{"formula": "2×1 reconstruction of clean Si0.5Ge0.5(001)", "case": "band of the rock of SiH2 bonded to C and Si (mixed with the motion of the slab's own bonds; Si-Si stretch of SiH2 bonded to C and Si; one mode per cell) at the reacting site after the step SiH3CH3(g) → SiH2CH3* + H* (at the two atoms of one dimer (bare Si and bare Si)), cell covering 2.5 square nanometres", "xc": "r2SCAN+rVV10", "remark": "not checked against measurements; the product may have lower forms", "IR intensity per cell from the dynamic dipole normal to the surface [km/mol]": 0.2}
{"formula": "amorphous Ga2O3 (a-Ga2O3)", "case": "Ga atom (bonded to 4 O; 2.97 Å from the defect) at an O vacancy holding one H (charge +1; as H on metal; the missing O was bonded to 3 Ga; nearest metals Ga at 1.6 Å, Ga at 2.8 Å, Ga at 3.0 Å, Ga at 3.1 Å and Ga at 3.3 Å)", "xc": "r2SCAN meta-GGA", "remark": "such values missed their lab check; a learned potential made the glass; the sign means little, as η is near 1", "quadrupole interaction constant C_Q of the ⁷¹Ga nucleus [MHz]": 16.2, "η (EFG)": 0.94}
{"formula": "gaseous Co(CO)2(NO)(PMe3)", "case": "name: dicarbonyl(nitrosyl)(trimethylphosphine)cobalt", "xc": "ωB97M-V//ωB97X-D3(BJ)", "remark": "spin-contaminated", "cobalt 3d content of the orbital vacated by vertical electron removal [%]": 33, "oxygen 2p content of the orbital vacated by vertical electron removal [%]": 27, "nitrogen 2p content of the orbital vacated by vertical electron removal [%]": 26, "carbon 2p content of the orbital vacated by vertical electron removal [%]": 8, "proportion of the orbital vacated on vertical ionisation lying outside the occupied shells of the free atoms [%]": 4, "RMS radius of the orbital vacated by vertical ionization [Å]": 1.8}
{"formula": "bare In0.5Ga0.5As(110)", "case": "C atom (bonded to 3 F and C; one of 2 alike) of intact adsorbed hexafluoroacetylacetone (enol), coverage 0.69 per nm²", "xc": "PBEsol ΔSCF on r2SCAN+rVV10 geometries", "remark": "not checked against measurements; the alloy is an ordered stand-in; less sure, as electrons probably drifted into a level that the hole pulls down", "C 1s chemical shift relative to C bonded to 3 F and C in gas-phase Hhfac, mean of 2 such atoms [eV]": -2.30}
{"formula": "amorphous oxide of In and Zn in the atomic ratio 1:2", "case": "Zn atom (bonded to 4 O at 1.93 to 2.03 Å), quenched structure 7, no defects", "xc": "r2SCAN meta-GGA", "remark": "such values missed their lab check; a learned potential made the glass; the sign means little, as η is near 1", "⁶⁷Zn NQCC (C_Q) [MHz]": 16.6, "η (EFG)": 0.94}
{"formula": "zinc blende AsGa", "case": "substitutional Sn on the As site, charge 0, spin 1/2, about C1 symmetry, nucleus: As with 4 Ga at 2.45 to 2.48 Å, 3.98 Å from the atom with the most spin", "xc": "PBEsol on HSE06 geometries", "remark": "probably depends on the cell's size; sensitive to the k-mesh; rough, as it's sensitive to the k-mesh; the sign means little, as η is near 1", "arsenic-75 quadrupolar coupling constant CQ [MHz]": -5.40}
{"formula": "free-standing (-111) slab of monoclinic (P21/c) HfO2 with 6 cation layers", "case": "clean, 1 Si-for-Hf substitution per surface cell of 44 Å², dopants in the middle layers", "xc": "r2SCAN+rVV10", "remark": "not checked against measurements", "average bond-vector distortion on doping, cation layer 1 from the surface, two-face average [Å]": 0.07, "average bond-vector distortion on doping, cation layer 2 from the surface, two-face average [Å]": 0.11, "average bond-vector distortion on doping, cation layer 3 from the surface, two-face average [Å]": 0.22}
{"formula": "wurtzite GaN", "sg": "#186", "case": "Cd–Mn defect pair (Cd_Ga–Mn_Ga), charge +1, spin 1, about Cs symmetry, nucleus: Ga with 4 N at 1.88 to 2.05 Å, 3.26 Å from the atom with the most spin, mean of 2 alike", "xc": "r2SCAN on HSE06 geometries", "remark": "the isotropic part lacks core polarization; in a test radical the isotropic part was over 25% off the all-electron value", "isotropic hf interaction constant a of ⁶⁹Ga [MHz]": 25.4, "axial hyperfine coupling constant b of ⁶⁹Ga (with A∥ = a + 2b) [MHz]": 1.84}
{"formula": "c-BN", "case": "Be–vacancy defect pair (Be_B–Va_N), charge -1, spin 1/2, about Cs symmetry, nucleus: B with 3 N at 1.54 to 1.57 Å, with the most spin", "xc": "PBEsol on HSE06 geometries", "isotropic ¹¹B hyperfine coupling constant [MHz]": 241, "axial part b of the boron-11 hyperfine tensor (where A∥ = a + 2b) [MHz]": 32.4, "CQ(¹¹B) [MHz]": -0.71, "N↑ − N↓ in the atom's Voronoi cell [electrons]": 0.454}
{"formula": "hydroxylated m-HfO2(-111) surface (OH coverage: 2.3 nm⁻² terminal, 2.3 nm⁻² bridging)", "case": "band of the antisymmetric deformation of CH3 bonded to S (2 modes per cell) at the reacting site after the step OH* + MeSO3H → O3SMe* + H2O, cell covering 1.3 square nanometres", "xc": "r2SCAN+rVV10", "remark": "such values missed their lab check in r2SCAN+rVV10; the product may have lower forms", "ω_harm (intensity-weighted mean) [cm-1]": 1445, "harmonic wavenumber after deuteration (H → D) [cm-1]": 1040}
{"formula": "clean Ir(111)", "case": "Cl atom (bonded to 2 Ir of the surface) of the adsorbed product of the step MoCl4* → MoCl3* + Cl* (earlier: MoCl5 dissociates at its bond to Cl), θ = 0.98 nm⁻²", "xc": "r2SCAN ΔSCF on r2SCAN+rVV10 geometries", "remark": "its lab check passed, but had no case like this; the product may have lower forms", "EB(Cl 2p3/2) (EF = 0, calibrated to one experimental line) [eV]": 198.08}
{"formula": "(101) face of alpha-cristobalite SiO2 carrying 4.9 hydroxyls per square nanometre as single silanols", "case": "O atom (in C4H12NO3Si; bonded to 2 O; accepting an H bond from O) of the adsorbed product of the step O-SiH2(NHtBu)* + O3 → O-SiH(NHtBu)(OOOH)* (earlier: SiH2(NHtBu)2 binds at O-H and loses NHtBu as tBuNH2), θ = 0.61 nm⁻²", "xc": "r2SCAN+rVV10", "remark": "the product may have lower forms", "shortest O–O bond length [Å]": 1.42, "upper end of the O–O bond-length range [Å]": 1.46, "H-bond distance as acceptor, measured to the H on the donor O [Å]": 2.27, "height along the surface normal, measured from the adsorbate-free slab's topmost heavy atom [Å]": 1.3}
{"formula": "5-layer stack of WSe2 in AbA BcB CbC BaB AcA stacking", "case": "stacking listed bottom to top, anions in uppercase", "xc": "optB86b-vdW", "remark": "not checked against measurements; sensitive to the choice of valence shells", "interlayer adhesion energy per interface [meV/Å²]": 24.98}
{"formula": "Ti-N scission by H2SO4 at an oxidized Ti nitride surface (aqueous, cluster model Ti(OH)3-NHTi(OH)3)", "case": "3 extra explicit H2O, [preassociated etchant] = 1 M, via initial coordination of the entering group to the metal", "xc": "PBE0-D3(BJ)/SMD//B3LYP-D4", "remark": "this method missed its lab check; the change with temperature is unreliable; the metal has fewer neighbors than in many solids, so may react far more easily than its film; the metal may hold too few waters; ωB97M-V's barriers on metals are below measured ones; forms with a further bridge, which can be much lower, were left out", "log10 of the Eyring rate constant per bond (s⁻¹) at 80 °C and 1 M preassociated etchant": 8.0, "log10 of the Eyring rate constant per bond (s⁻¹) at 160 °C and 1 M preassociated etchant": 9.2}
{"formula": "gas-phase reaction MoCp2 + SiH3NHSiH3 → MoH(N(SiH3)2)Cp2", "case": "second reactant: a molecular model of an imide bridge; surface modeled: silicon nitride", "xc": "transition-state theory with Eckart tunneling on r2SCAN-D4//ωB97X-D3(BJ)", "remark": "not checked against measurements; needs a change of spin, so may be far slower; another path, which needs no crossing of spins, may set the rate", "common logarithm of the limiting high-pressure second-order rate constant in cm³/(molecule·s) at 100 °C via the singlet pathway": -21.5, "common logarithm of the limiting high-pressure second-order rate constant in cm³/(molecule·s) at 200 °C via the singlet pathway": -20.4, "common logarithm of the limiting high-pressure second-order rate constant in cm³/(molecule·s) at 300 °C via the singlet pathway": -19.6, "common logarithm of the limiting high-pressure second-order rate constant in cm³/(molecule·s) at 400 °C via the singlet pathway": -19.0}
{"formula": "clean W(110)", "case": "surface W atom (bonded to 10 W, and to O and Si of the adsorbate; 0.1 Å above the adsorbate-free surface's top heavy atom) beside intact adsorbed Si(OEt)4, θ = 0.88 nm⁻²", "xc": "PBEsol ΔSCF on r2SCAN+rVV10 geometries", "remark": "its lab check passed, but had no case like this; partly dissociated, with a bond stretched by over 18%; at best metastable, as a reacted form is lower", "EB(W 4f7/2) (EF = 0, calibrated to one experimental line) [eV]": 31.27, "W 4f7/2 core-level shift with respect to the substrate line [eV]": -0.12}
{"formula": "amorphous 1:3:6 indium-gallium-zinc oxide", "case": "O atom (neighbours Ga at 1.90 Å (which has 5 O), Zn at 1.91 Å (3 O), Zn at 2.08 Å (5 O), In at 2.63 Å (7 O); 2.97 Å from the defect) at interstitial H (charge -1; as H on metal; nearest metals Zn at 1.6 Å, Zn at 1.8 Å, Ga at 2.5 Å, Zn at 3.1 Å and In at 3.2 Å)", "xc": "r2SCAN meta-GGA", "remark": "such values missed their lab check; a learned potential made the glass; usually not the lowest form at this charge", "NQCC C_Q for ¹⁷O [MHz]": -4.20, "η (EFG)": 0.81}
{"formula": "monoclinic ZrO2", "sg": "P21/c", "case": "La on Zr's site next to La on Zr's site, charge -1, spin 1/2, about C1 symmetry, nucleus: La with 7 O at 2.25 to 2.44 Å, part of the defect, 4.38 Å from the atom with the most spin", "xc": "HSE06 hybrid DFT", "remark": "this charge is never the stable one; the isotropic part lacks core polarization", "smallest-magnitude principal value of the ¹³⁹La hyperfine tensor [MHz]": 6.06, "lanthanum-139 principal hyperfine constant A2 (second largest in magnitude) [MHz]": 6.16, "lanthanum-139 principal hyperfine constant Azz (largest in magnitude) [MHz]": 15.3}
{"formula": "cubic O3Y2", "case": "Al–N defect pair (Al_Y–N_O), charge +3, on the Y site with 6 O at 2.25 to 2.33 Å, atom: Y with 5 O at 2.15 to 2.31 Å and 1 N at 2.65 Å, 2.4 Å from the defect", "xc": "r2SCAN meta-GGA", "net Bader charge on Y in the ground state [e]": 2.17, "shift in the QTAIM atomic charge of Y from its value in the defect-free crystal [e]": -0.03}
{"formula": "hydroxylated MgO(111), with 13.1 bridging OH per nm²", "case": "reaction O-H* + Ti(NMe2)4 → O-Ti(NMe2)3* + HNMe2 (first ligand exchange), 0.91 nm² cell", "xc": "HSE06-D3(BJ)//r2SCAN+rVV10", "theoretical E_gap (thin slab, incl. surface states, before reaction) [eV]": 3.84, "E_HOMO − E_vac of the slab before the reaction step [eV]": -4.51, "E_LUMO of the slab vs. vacuum (before the step) [eV]": -0.67, "theoretical HOMO–LUMO gap of the thin slab after reaction (including surface states, any gaseous by-product removed) [eV]": 3.87, "position of the slab's highest filled level on the vacuum scale following the reaction and release of any volatile product [eV]": -5.07, "lowest unoccupied orbital energy of the slab on the vacuum scale after the step, once any gaseous product has left [eV]": -1.19}
{"formula": "amorphous In-Zn oxide (In:Zn = 2:1)", "case": "Zn atom (bonded to 4 O at 1.98 to 2.12 Å), defect-free, quenched sample 6", "xc": "r2SCAN meta-GGA", "remark": "such values missed their lab check; a learned potential made the glass", "⁶⁷Zn NQCC (C_Q) [MHz]": -17.2, "η (EFG)": 0.81}
{"formula": "oxygen ingress at the (100) face of copper", "case": "5.1 oxygen adatoms per square nanometer (3 per cell), all left on the surface but the most weakly bound, which moves from its best surface site to its best buried site no deeper than 2.15 Å", "xc": "r2SCAN+rVV10 + harmonic transition-state theory on rescaled rev-vdW-DF2 geometries and vibrations", "remark": "not checked against measurements", "log₁₀ rate constant (s⁻¹) at 200 °C": -5.7, "log₁₀ rate constant (s⁻¹) at 300 °C": -2.5, "log₁₀ rate constant (s⁻¹) at 400 °C": -0.2}
{"formula": "solid Os(C5H4Br)(C5H5) (C5H4Br has SMILES Brc1ccc[cH-]1)", "case": "molecular solid, P21/m, 2 f.u. per primitive cell, assumed isostructural with the ruthenium analogue", "xc": "PBE0-D4//rev-vdW-DF2", "remark": "the same calculation in rev-vdW-DF2 missed its lab check on differences between like compounds", "magnitude of the static lattice energy (vibrations neglected) [kJ/mol]": 95.3, "latent heat of sublimation at 298 K [kJ/mol]": 89.9, "D4 London dispersion contribution to the sublimation energy (no vibrations) [kJ/mol]": 102.9}
{"formula": "reaction Cu(hfac)(vtms)(g) + 11/6 [AlH(CH3)2]3(g) → CuAl2(s) + AlH2(hfac)(g) + 5/2 Al(CH3)3(g) + vtms(g) + 7/2 CH4(g)", "case": "hfac: hexafluoroacetylacetonate, vtms: vinyltrimethylsilane, SiC5H12", "xc": "ωB97M-V with measured sublimation enthalpies and rev-vdW-DF2's formation energy of the solid", "remark": "this method missed its lab check", "heat of reaction at 298 K (ΔH) [eV]": -1.37}